We ran HSE06 on the Cd_Mg defect in CuGa2LaMg in #119 (1 in 5) and found that its D(E) averaged from about 0.4 eV below to about 0.4 eV above EF is 0.377 states/eV per atom.
We ran r2SCAN on InMgRh2 in #63 and found that its D(E) averaged from about 0.4 eV below to about 0.4 eV above EF is 0.329 states/eV per atom.
When alpha-MoB2 in P6/mmm is calculated with HSE06, the D(E) averaged from about 0.4 eV below to about 0.4 eV above EF is 0.405 states/eV per atom.
We ran EV93 on ScRhGe in Pnma and found that its D(E) averaged from about 0.4 eV below to about 0.4 eV above EF is 0.482 states/eV per atom.
When CCa2GaNi2 in #71 is calculated with r2SCAN+rVV10, the D(E) averaged from about 0.4 eV below to about 0.4 eV above EF is 0.398 states/eV per atom.
When Ca4CoMnO12Ta2 in #2 is calculated with PBEsol, the D(E) averaged from about 0.4 eV below to about 0.4 eV above EF is 0.164 states/eV per atom, the spin polarization near the Fermi level is 48.56 % and the max. atomic spin moment ms is 3.084 μ_B.
We ran MS-PBEl on the Va_S^0 defect (site 1 of 3) in NbS3Se5W3 in #156 (36-atom cell) and found that its D(E) averaged from about 0.4 eV below to about 0.4 eV above EF is 0.302 states/eV per atom.
When Ag3Ba2Ge2In2Li in #25 is calculated with r2SCAN, the D(E) averaged from about 0.4 eV below to about 0.4 eV above EF is 0.521 states/eV per atom and the mixing energy relative to Ba2LiAg3In4 and Ba2LiAg3Ge4 in the P-4m2 structure is 2.140 meV per atom.
When the Fe_V defect in paramontroseite O2V in #62 (1 in 8) is calculated with HSE06 (remark: doubtful: the cell isn't fully relaxed), the D(E) averaged from about 0.4 eV below to about 0.4 eV above EF is 0.000 states/eV per atom, the total spin moment ms of the cell is 11 μ_B and the max. atomic spin moment ms is 4.099 μ_B.
We ran r2SCAN on Fe5Ga2Mn5 in #12 and found that its D(E) averaged from about 0.4 eV below to about 0.4 eV above EF is 0.863 states/eV per atom, its spin polarization near the Fermi level is -6.72 % and its max. atomic spin moment ms is 3.047 μ_B.
When Ge substituting for Si (site 6 of 8) in Mo2Co2Ni3Si8 in R3m (1 in 24) is calculated with r2SCAN, the D(E) averaged from about 0.4 eV below to about 0.4 eV above EF is 0.432 states/eV per atom.
We ran r2SCAN-L on MoSe8Ta2W in #187 and found that its D(E) averaged from about 0.4 eV below to about 0.4 eV above EF is 0.371 states/eV per atom.
When Ag2Au5Zn5 in #12 is calculated with r2SCAN+D4, the D(E) averaged from about 0.4 eV below to about 0.4 eV above EF is 0.271 states/eV per atom.
We ran PBEsol on the Fe_Co defect (next to 9 Co and 3 Ni) in Co3NiPd in #160 (4.76% Fe) and found that its D(E) averaged from about 0.4 eV below to about 0.4 eV above EF is 1.119 states/eV per atom, its spin polarization near the Fermi level is -62.61 % and its max. atomic spin moment ms is 2.729 μ_B.
We ran HSE06 on the Va_Hf^0 defect in HfRuSb in #216 (24-atom cell) and found that its D(E) averaged from about 0.4 eV below to about 0.4 eV above EF is 0.665 states/eV per atom.
We ran PBEsol on MnRuIrGe in F-43m and found that its D(E) averaged from about 0.4 eV below to about 0.4 eV above EF is 0.534 states/eV per atom, its spin polarization near the Fermi level is 89.44 % and its max. atomic spin moment ms is 3.366 μ_B.